vdW-DF2 run on tetragonal Bi2 O1 Yb4 in I4/mmm (remark: 4f levels left out) finished: harmonic mean of the directional hole effective masses = 0.112 m_0, Voigt–Reuss–Hill shear modulus = 31.26 GPa, E_VRH = 76.39 GPa, c11 = 96.58 GPa, c12 = 20.32 GPa
rev-vdW-DF2 run on monoclinic ordered WSe0.25Te1.75 in Pm, +0.8% uniaxial strain along [100] finished: cell volume per atom = 25 Å³/atom
HSE06 hybrid DFT run on HfV3O6 in R-3 finished: a-axis length = 7.737 Å, length of lattice vector c = 13.59 Å, density ρ = 6.042 g/cm3, average nearest-neighbour interatomic distance = 1.900 Å, shortest bond length from V to its first coordination sphere = 1.868 Å, maximum first-shell bond length around vanadium = 2.242 Å
HSE06 hybrid DFT run on fluorite-type PtAl2 in Fm-3m, +2% uniaxial strain along [111], other dimensions held finished: calculated band-gap energy = 0.0 eV [measured: unstrained PtAl2 (Fm-3m): band gap 0 eV (a metal, no gap)]
EAM (force field) run on monoclinic Co4 Fe3 Pd1 in Pm, -0.75% biaxial strain in the (001) plane finished: energy relative to the unstrained structure = 0.520 meV/atom, mean in-plane stress σ∥ (positive = tensile) = -0.915 GPa
HSE06 hybrid DFT run on rhombohedral Ga2 Hf1 Mg1 O6 in R3 finished: calculated band-gap energy = 5.4 eV
OFR2 run on UCuAs2 in P4/nmm, +1.5% biaxial strain in the (001) plane finished: calculated band-gap energy = 0.0 eV
MACE-MPA-0 (machine-learned potential) run on orthorhombic Al2 Cu1 Ir2 Mn1 Zr2 in Fmm2, +2.25% biaxial strain in the (100) plane finished: cell volume per atom = 16 Å³/atom
HSEsol run on monoclinic Al6 Ni1 Ti1 in C2 finished: D(E) averaged from about 0.4 eV below to about 0.4 eV above EF = 0.292 states/eV per atom
r2SCAN+D3(BJ) run on tetragonal Ba4 Hf3 Se10 in I4/mmm finished: harmonic mean of the directional hole effective masses = 0.666 m_0
r2SCAN+rVV10 run on Ba3Ta2CrO9 in P-3m1 finished: cell volume per atom = 13 Å³/atom
PET-OMat-S (machine-learned potential) run on monoclinic Cr2 Ir1 in C2/m finished: Voigt–Reuss–Hill shear modulus = 103.2 GPa, E_VRH = 273.5 GPa, ν (Hill average) = 0.325, longitudinal sound velocity vl (polycrystalline) = 5.521 km s⁻¹, shear sound speed (polycrystalline) = 2.814 km s⁻¹, elastic-constant Debye temperature TD = 403.7 K
HSE06 hybrid DFT run on tetragonal Al3 Ni4 W1 in I4/mmm finished: D(E) averaged from about 0.2 eV below to about 0.2 eV above EF = 0.336 states/eV per atom
GGA-PBEsol run on cubic Ge1 Mn3 in Pm-3m, -3% uniaxial strain along [001] finished: net magnetic moment μ = 1.3 μB/atom [measured: unstrained Ge1 Mn3 (D0_22, I4/mmm): saturation moment per atom 0.23 μB (298 K, composition Mn3.4Ge)]
r2SCAN+rVV10 run on Pt2NbS6 in C2/m (remark: doubtful: it includes the strain energy of another functional's geometry) finished: heat of formation = -0.6 eV per atom
r2SCAN meta-GGA run on CsErCdTe3 in Cmcm, -0.75% uniaxial strain along [001] finished: maximum local spin moment = 2.842 Bohr magnetons
r2SCAN meta-GGA run on AgInSn in R3m finished: density ρ = 8.032 g/cm3, average nearest-neighbour interatomic distance = 2.923 Å, a-axis length = 3.446 Å, length of lattice vector c = 20.59 Å, ⟨d⟩ from the Sn site to its 12 NNs = 3.273 Å
HSE06+D3(BJ) run on triclinic C2 F6 Hg2 O6 S2 in P-1, at 3 GPa (remark: doubtful) finished: harmonic mean of the directional hole effective masses = 5.996 m_0
r2SCAN+D3(BJ) run on tetragonal C24H20Si in P-421c, -0.5% biaxial strain in the (110) plane finished: harmonic mean of the directional hole effective masses = 2.646 m_0, energy relative to the unstrained structure = 0.019 meV/atom, mean in-plane stress σ∥ (positive = tensile) = -0.066 GPa
GGA-PBEsol run on rhombohedral ordered Hg0.4Cd0.6Te in R3m, +2% biaxial strain in the (11-20) plane finished: energy relative to the unstrained structure = 5.336 meV/atom, mean in-plane stress σ∥ (positive = tensile) = 1.308 GPa
TPSS run on Nb2MoRu in P4/mmm, on the lattice of Nb2MoCo finished: D(E) averaged from about 0.2 eV below to about 0.2 eV above EF = 0.469 states/eV per atom
DD-r2SCANH run on monoclinic Ge1 O8 P2 Sr1 in C2/m, +2.4% biaxial strain in the (001) plane, other dimensions held finished: calculated band-gap energy = 8.1 eV
r2SCAN meta-GGA run on tetragonal Al1 Fe2 V1 in P4/mmm (remark: without LO-TO splitting) finished: maximum zone-center phonon frequency (no LO-TO splitting) = 431 cm⁻¹
PET-OMAD-S (machine-learned potential) run on rhombohedral Ca1 Y3 Zn8 in R3m finished: heat of formation = -0.3 eV per atom
r2SCAN meta-GGA run on tetragonal Hf5 N4 in I4/m, -3.6% biaxial strain in the (110) plane (remark: doubtful) finished: energy relative to the unstrained structure = 53.49 meV/atom
GGA-PBEsol run on tetragonal Al1 Pb1 Ta4 in I422 finished: cell volume per atom = 18 Å³/atom
r2SCAN meta-GGA run on tetragonal Co6 Mn1 Ti1 in P4/mmm, +1.5% biaxial strain in the (001) plane, other dimensions held (remark: doubtful) finished: net magnetic moment μ = 1.5 μB/atom
BEEF-vdW run on monoclinic Co1 Ru5 Sn6 in C2/m (remark: doubtful) finished: heat of formation = 0.0 eV per atom
PET-OMat-S (machine-learned potential) run on tetragonal Al1 Cr8 in I4/mmm finished: cell volume per atom = 12 Å³/atom
PET-MAD-S 1.6 (machine-learned potential) run on monoclinic Ag2 Bi2 Cu1 Fr3 in C2/m finished: bulk modulus B0 = 18 GPa
WC run on orthorhombic Ba3 I2 Si1 in Immm (remark: doubtful: the gap is so narrow that the bands may be crossed or inverted) finished: calculated direct band gap = 0.019 eV
HSE06 hybrid DFT run on LuAu2 in P6/mmm, +2.4% uniaxial strain along [0001] finished: lowest zone-center optical phonon frequency (negative if imaginary) = 44.58 cm⁻¹